DFT results

We ran HSEsol on B1 rubidium bromide and found that its net magnetic moment is 0.00 μB per atom.
We ran an optimally tuned hybrid with spin-orbit coupling on chalcopyrite CuAlS2 in I-42d and found that its computed band gap is 3.56 eV. Experiment gives it a band gap of 3.49 eV (chalcopyrite).
We ran r²SCAN+U on NaPdTiCl7 in No. 12 and found that its net magnetic moment is 0.00 μB per atom.
We ran r2SCAN on barium manganese tungstate in No. 166 and found that its net magnetic moment is 0.00 μB per atom.
We ran PBEsol+DMFT at 600 K on Na4Fe3O8 in No. 166 (double counting: following, kelvin: 600) and found that its magnetic ions' share of the states at the poorer edge of that gap is 45 %.
We ran PBEsol+DMFT at 600 K, paramagnetic on Mn2TlAsTe in No. 107 (double counting: following, kelvin: 600) and found that its paramagnet's gap by DMFT is 0.8 eV, its paramagnet's largest lasting local moment along one axis by DMFT is 4.6 μB and its largest instantaneous local moment along one axis by DMFT is 4.64 μB.
When CaFe2SiO6 in No. 5 is calculated with r2SCAN, the formation energy is -2.46 eV per atom.
We ran r²SCAN+rVV10 on TlHg2SbTe4 in P-3m1 and found that its formation energy is -0.18 eV per atom.
We ran HSE06+D3 on Tl2ZnS4 in Fd-3m and found that its net magnetic moment is 0.00 μB per atom.
When CrVTcO6 in No. 102 is calculated with r²SCAN+U, the density is 5.38 g/cm³, the energy above competing phases is 15 meV/atom and the states at Fermi level is 0.12 per eV per atom.
When Li2BaMgN2 in No. 115 is calculated with r2SCAN, the shear modulus is 26.2 GPa and the Young's modulus is 69.5 GPa.
We ran r2SCAN on LiRuZn2 in Fm-3m and found that its net magnetic moment is 0.00 μB per atom.